DFT results

When NbLuC2 in R-3m, No. 166 is calculated with r2SCAN meta-GGA, the formation energy from the elements is -0.68 eV/atom. We ran r2SCAN meta-GGA on Cu5Au4Al in P-1 and found that its formation energy from the elements is -0.12 eV/atom.